Computed values

Bi2 Ge1 Zr5 in #55 was studied in DFT-r2SCAN, where its volume equals 23.0 Å³ per atom. B2 Mn5 Mo2 V1 in #127 was studied in DFT-r2SCAN, where its magnetic moment at the V site equals -1.39 μ_B, its magnetic moment at the Mo site equals -0.45 μ_B and its magnetic moment at the B site equals -0.12 μ_B. Ba2 Bi2 In15 in #166 was studied in DFT-r2SCAN, where its electron occupation of the 5p subshell per barium atom equals 6.0, its occupied Ba 5p band centre relative to E_F equals -14.51 eV, its electron occupation of the 5s subshell per indium atom equals 1.3, its occupied In 5s band centre relative to E_F equals -4.96 eV, its electron occupation of the 5p subshell per indium atom equals 1.9 and its occupied In 5p band centre relative to E_F equals -3.36 eV. Within r²SCAN+U, Ba1 F7 Mn1 Zn1 in #14 is found to have an elastic stiffness constant C46 of -6.6 GPa. Fe7 Pt1 in #229 was studied in DFT-r2SCAN, where its total magnetic moment per atom equals 2.47 μB per atom. Mn1 Ni1 Se3 Tl1 in #11 was studied in DFT-r2SCAN, where its D(E_F) with spin-orbit interaction equals 0.45 per eV per atom. Within r²SCAN+rVV10, C₁₃H₁₂MnN₈ in #2 is found to have an electron occupation of the 3d subshell per manganese atom of 5.2, a normalized first moment of the occupied Mn 3d projected density of states about the VBM of -2.15 eV, an electron occupation of the 2p subshell per carbon atom of 2.7, a normalized first moment of the occupied C 2p projected density of states about the VBM of -5.98 eV, an electron occupation of the 2p subshell per nitrogen atom of 3.3 and a normalized first moment of the occupied N 2p projected density of states about the VBM of -5.58 eV. Sc6Cu5Ag in Cmmm was studied in DFT-r2SCAN, where its volume equals 17.5 Å³ per atom. Within DFT-r2SCAN, V5Se4S4 in C2/m is found to have an electron occupation of the 3d subshell per vanadium atom of 3.7, a normalized first moment of the occupied V 3d projected density of states about the VBM of -2.16 eV, an electron occupation of the 4p subshell per selenium atom of 4.5, a normalized first moment of the occupied Se 4p projected density of states about the VBM of -3.13 eV, an electron occupation of the 3p subshell per sulfur atom of 4.7 and a normalized first moment of the occupied S 3p projected density of states about the VBM of -3.66 eV. B4 Ca2 Co2 Ir2 Rh1 in #69 was studied in DFT-r2SCAN, where its electron occupation of the 3d subshell per cobalt atom equals 7.9, its occupied Co 3d band centre relative to E_F equals -2.21 eV, its electron occupation of the 4d subshell per rhodium atom equals 8.3, its occupied Rh 4d band centre relative to E_F equals -2.89 eV, its electron occupation of the 5d subshell per iridium atom equals 8.0 and its occupied Ir 5d band centre relative to E_F equals -3.33 eV. Within DFT-r2SCAN, ordered BaAu₂Ge₁.₅Si₀.₅ in #115 is found to have a volume-normalised absorption cross-section of a small spherical particle in water over 400–700 nm of 20 μm²/μm³ and a volume-normalised absorption cross-section of a small spherical particle in water over 700–1350 nm of 7.0 μm²/μm³. Within r²SCAN+rVV10, Bi1 In1 Na2 Te4 in #10 is found to have a Bader volume averaged over Na sites of 10.3 Å³, a Bader volume averaged over Bi sites of 25.7 Å³, a Bader volume averaged over In sites of 19.9 Å³ and a Bader volume averaged over Te sites of 45.5 Å³. Ba1 Pt9 Sr2 in #166 was studied in DFT-r2SCAN, where its reflectivity for light of wavelength 450 nm equals 55 %, its reflectivity for light of wavelength 550 nm equals 61 %, its reflectivity for light of wavelength 633 nm equals 61 % and its reflectivity for light of wavelength 650 nm equals 61 %. Within DFT-r2SCAN, N3 Sn1 Th3 in #12 is found to have an electron occupation of the 6d subshell per thorium atom of 1.8, an occupied Th 6d band centre relative to E_F of -3.37 eV, an electron occupation of the 5f subshell per thorium atom of 0.6, an occupied Th 5f band centre relative to E_F of -2.49 eV, an electron occupation of the 5s subshell per tin atom of 1.5 and an occupied Sn 5s band centre relative to E_F of -6.91 eV. Within r²SCAN+rVV10, C₁₃H₁₁CuN₃O₂S in #2 is found to have an O–H nearest-neighbor distance of 0.97 Å, a C–H nearest-neighbor distance of 1.08 Å, a C–N nearest-neighbor distance of 1.17 Å, a closest C–C contact distance of 1.36 Å, a C–S nearest-neighbor distance of 1.63 Å and a Cu–O nearest-neighbor distance of 1.97 Å. Within DFT-r2SCAN, LiHgCdF6 in P312 is found to have a magnetic moment at the Hg site of 0.29 μ_B and a magnetic moment at the Cd site of 0.05 μ_B. Cr1 Ge1 V2 in #131 was studied in DFT-r2SCAN, where its zz component of the V electric-field-gradient tensor in its principal axis system equals -1.56 ×10²¹ V/m², its asymmetry parameter η of the V EFG tensor equals 0.98, its magnitude of the V quadrupole coupling constant equals 1.96 MHz, its highest-frequency V NQR line equals 0.377 MHz, its zz component of the Cr electric-field-gradient tensor in its principal axis system equals 1.12 ×10²¹ V/m² and its asymmetry parameter η of the Cr EFG tensor equals 0.00. Bi1 Ca12 Pd6 in #204 was studied in DFT-r2SCAN, where its mean Bader effective charge Q_B of Ca equals 1.24 e, its mean Bader effective charge Q_B of Pd equals -1.98 e and its mean Bader effective charge Q_B of Bi equals -2.38 e. Within r²SCAN+rVV10, U3TiSb5 in P63/mcm is found to have a spontaneous magnetization of 0.42 T and a spin polarization of the density of states at the Fermi level of 50 %. CuCrP2S6 in P21/c was studied in r²SCAN+rVV10, where its electron m* (∥ b) equals 4.1 m0 and its electron effective mass at 3° from the a axis equals 8.3 m0. F8 Hg1 Na2 Sr1 in #10 was studied in DFT-HSE06, where its largest unsigned sphere-projected magnetic moment among mercury sites equals 0.54 μ_B and its largest unsigned sphere-projected magnetic moment among fluorine sites equals 0.25 μ_B. thulium dihydride (TmH₂) in #225 was studied in DFT-r2SCAN (remark: metallic, and in good metals electrons carry most of the heat), where its κ_e (Wiedemann–Franz, 300 K) equals 51 W/(m K), its Pugh's ratio B/G equals 1.46, its P-wave velocity V_P equals 4.55 km s⁻¹, its speed of sound (transverse waves) equals 2.72 km s⁻¹, its v_m equals 3.01 km s⁻¹, its Debye temperature T_D equals 406 K and its minimum lattice thermal conductivity equals 1.1 W/(m K). Within DFT-r2SCAN, Ag1 Au6 in #123 is found to have a reflectivity for light of wavelength 450 nm of 48 %, a reflectivity for light of wavelength 550 nm of 61 %, a reflectivity for light of wavelength 633 nm of 77 % and a reflectivity for light of wavelength 650 nm of 79 %. Within DFT-r2SCAN, IrAsP in P21/c is found to have a ΔE(VB1–VB2) of 0.00 eV.